{"compound": "Al3 Ga1 Ni6", "space_group": "P2₁/m, No. 11", "method": "DFT-r2SCAN", "Ni 3d PDOS per atom integrated over occupied states": 8.9, "occupied Ni 3d band centre relative to E_F [eV]": -2.12, "Ga 4s PDOS per atom integrated over occupied states": 1.2, "occupied Ga 4s band centre relative to E_F [eV]": -7.74, "Ga 4p PDOS per atom integrated over occupied states": 2.5, "occupied Ga 4p band centre relative to E_F [eV]": -4.43}
{"compound": "Bi1 Rb1 S4 Si1", "space_group": "P2₁/c, No. 14", "method": "r2SCAN+rVV10", "second-order elastic constant C46 [GPa]": -0.4}
{"compound": "Co1 Mg1 Ni1 Zr1", "space_group": "F-43m, No. 216", "method": "DFT-r2SCAN", "average volume of magnesium atoms by Bader partitioning [Å^3]": 5.4, "average volume of zirconium atoms by Bader partitioning [Å^3]": 14.5, "average volume of cobalt atoms by Bader partitioning [Å^3]": 20.0, "average volume of nickel atoms by Bader partitioning [Å^3]": 20.5}
{"compound": "C₉H₁₃N₅S₂", "space_group": "P-1, No. 2", "method": "r2SCAN+rVV10", "second-order elastic constant C24 [GPa]": 1.6, "second-order elastic constant C25 [GPa]": 1.7, "second-order elastic constant C26 [GPa]": -2.1, "second-order elastic constant C34 [GPa]": -0.6, "second-order elastic constant C35 [GPa]": 4.9, "second-order elastic constant C36 [GPa]": 1.4}
{"compound": "Ca5Y3Se8", "space_group": "R-3m", "method": "r2SCAN+rVV10", "Ca 3d projected DOS at the Fermi level (states/eV per Ca atom)": 0.29, "Y 4d projected DOS at the Fermi level (states/eV per Y atom)": 1.04, "Se 4p projected DOS at the Fermi level (states/eV per Se atom)": 0.054}
{"compound": "B2 Lu1 Ni2", "space_group": "C2/c, No. 15", "method": "DFT-r2SCAN", "shortest B–B distance [Å]": 1.74, "first-neighbor distance r(Ni–B) [Å]": 1.99, "first-neighbor distance r(Lu–B) [Å]": 2.65}
{"compound": "Co1 Ge1 Mo1", "space_group": "Pnma, No. 62", "method": "DFT-r2SCAN", "Ge 4p PDOS per atom integrated over occupied states": 3.0, "occupied Ge 4p band centre relative to E_F [eV]": -4.39}
{"compound": "Ba1 Pt1 Sr1 Zn1", "space_group": "R3m, No. 160", "method": "r2SCAN+rVV10", "average QTAIM charge of Ba [e]": 0.97, "average QTAIM charge of Sr [e]": 0.85, "average QTAIM charge of Pt [e]": -1.68, "average QTAIM charge of Zn [e]": -0.14}
{"compound": "Br8 K2 Nb1 Tl1", "space_group": "P-1, No. 2", "method": "r2SCAN+rVV10", "first-neighbor distance r(Nb–Br) [Å]": 2.51, "first-neighbor distance r(Tl–Br) [Å]": 3.11, "first-neighbor distance r(K–Br) [Å]": 3.14}
{"compound": "Ru3 Zn1 Zr8", "space_group": "P4/mmm, No. 123", "method": "DFT-r2SCAN", "volume per atom [Å^3/atom]": 19}
{"compound": "Ag1 I4 Li1 Mn1", "space_group": "I-4, No. 82", "method": "r2SCAN+U+rVV10 shifted to the HSE06 gap", "ordinary refractive index at 589 nm": 2.06, "refractive index n in the crystallographic c direction at λ = 589 nm": 2.05}
{"compound": "Fe1 Nb1 Ni14", "space_group": "P4/mmm, No. 123", "method": "DFT-r2SCAN", "average QTAIM charge of Nb [e]": 1.24, "average QTAIM charge of Fe [e]": 0.59, "average QTAIM charge of Ni [e]": -0.13}
{"compound": "As1 Cr2 H1 K2 O10", "space_group": "P3₂, No. 145", "method": "DFT-r2SCAN", "As 4s PDOS per atom integrated over occupied states": 0.5, "arsenic 4s band centre (filled states only, valence band top at zero) [eV]": -8.96, "As 4p PDOS per atom integrated over occupied states": 1.2, "arsenic 4p band centre (filled states only, valence band top at zero) [eV]": -4.91, "O 2p PDOS per atom integrated over occupied states": 4.7, "oxygen 2p band centre (filled states only, valence band top at zero) [eV]": -2.03}
{"compound": "La3 P4 Rh7", "space_group": "C2/m, No. 12", "method": "DFT-r2SCAN", "P 3p PDOS per atom integrated over occupied states": 3.5, "occupied P 3p band centre relative to E_F [eV]": -4.56}
{"compound": "F5 Hg1 Tc1", "space_group": "C2/c, No. 15", "method": "DFT-r2SCAN", "E_f [eV per atom]": -2.0}
{"compound": "Co1 Hf1 Ni1 Si2", "space_group": "I-4m2, No. 119", "method": "DFT-r2SCAN", "absolute value of the spin moment μ_S at the Co site (SOC included) [μB]": 0.92, "absolute value of the spin moment μ_S at the Ni site (SOC included) [μB]": 0.28}